| Formula | Space group | System | Functional | Remark | Result |
|---|---|---|---|---|---|
| CoAg | R-3m | - | r²SCAN | doubtful: it includes the strain energy of another functional's geometry | E − E(Cmmm) -32.36 meV/atom |
| Ti₂PdNiSi₄ | Pm | - | PET-OMat-S (machine-learned potential) | - | B0 125 GPa |
| MgMnO2 | P3m1 | - | r²SCAN | not the ground state | largest local magnetic moment (spin contribution) 4.460 μB |
| H2TeO3 | P1 | at 5 GPa | r²SCANh | - | calculated VBM–CBM gap 4.24 eV |
| Ruddlesden–Popper La₂Ag₂Ti₃O₁₀ | - | - | LDA | - | calculated VBM–CBM gap 1.33 eV |
| Cd5Hg3Te8 | Pm | +3% biaxial strain in the (010) plane, other dimensions held | PET-OMAD-S (machine-learned potential) | - | energy difference ΔE with respect to the unstrained lattice 16.37 meV/atom; direction-averaged in-plane stress σip (positive for tension) 2.380 GPa |
| ordered SnS₁.₂₅Te₀.₅Se₀.₂₅ | - | ultrathin sheet | GGA-PBE | - | density of states N(E) averaged over approximately EF ± 0.2 eV 0.162 states/eV per atom |
| Ga₂AlAs₃ | Imm2 | +0.8% [010] uniaxial strain | PET-OMat-S (machine-learned potential) | without LO-TO splitting | highest phonon wavenumber at q = 0 (without LO–TO splitting) 343 cm^-1 |
| CaLaScO₄ | I4mm | - | GGA-PBEsol | doubtful | hole conductivity effective mass (directional harmonic mean) 1.339 m0 |
| Cd2SnZnO4 | Pmm2 | -1% uniaxial strain along [001] | PBE+D3(BJ) | - | longest center-to-vertex distance in the Cd coordination polyhedron 2.234 Å |
| InGaO₃ | R3c | sheared by +1.8% between the [11̄00] and [112̄0] axes | GGA-PBEsol | - | average distance from each atom to its closest neighbor 1.977 Å; minimum first-shell distance around Ga 1.937 Å; longest center-to-vertex distance in the Ga coordination polyhedron 2.122 Å |
| Ta₅VN₆ | P6̄2m | - | SevenNet-l3i5 (machine-learned potential) | - | polycrystalline shear modulus in the Voigt-Reuss-Hill approximation 118.2 GPa; polycrystalline Young's modulus (Hill) 315.5 GPa; C11 444.5 GPa; C12 303.2 GPa; C13 190.1 GPa; C33 594.1 GPa |
| MoSi₂C₃ | Imm2 | - | r²SCAN | - | density of states N(E) averaged over approximately EF ± 0.2 eV 0.394 states/eV per atom |
| Co2CuAl3 | C2/m | -3.6% biaxial strain in the (001) plane | GGA-PBE | - | cell parameter a 10.71 Å; lattice parameter b 2.640 Å; cell length c 5.226 Å; crystal density 5.943 g cm⁻³; average distance from each atom to its closest neighbor 2.442 Å; minimum first-shell distance around Al 2.417 Å |
| GdEu2Ni7B2 | P63/mmc | - | PBE+U | - | average volume per atom 14.0 A^3/atom |
| ThPdSn | F4̄3m | - | r²SCAN | without LO-TO splitting | highest phonon wavenumber at q = 0 (without LO–TO splitting) 137 cm^-1 |